Computed values

Ga2Ru2YB (P4/mmm, No. 123) by vdW-DF3-opt1 => atomic volume 15.4 Å^3/atom
AlIn4Sb5 (I-4m2, No. 119) by TASK => hole conductivity effective mass (directional harmonic mean) 0.103 m_0
Zr2LuN3 (I4/mmm, No. 139) by MACE-MPA-0 (machine-learned potential) => atomic volume 12.4 Å^3/atom
Al3In2AsP4 (R3m, No. 160) by r²SCAN => heat of formation -0.56 eV/atom
Na2PtO2 (P-3m1), on the lattice of Na2NiO2 by PBEsol => density of states within about 0.2 eV of the Fermi energy 0.797 states/eV per atom
NaBrCl2 (R-3m, No. 166) by r²SCAN (remark: doubtful: it relaxed to a cell whose proportions differ from the given one's by over 8%) => calculated minimum direct band gap 2.565 eV
AlTlPAs (Cc, No. 9) by PBEsol => lowest zone-centre optic mode frequency (negative when imaginary) 45.94 cm-1
ZnAg5 (P-6m2, No. 187) by HSE06 => calculated energy gap 0.00 eV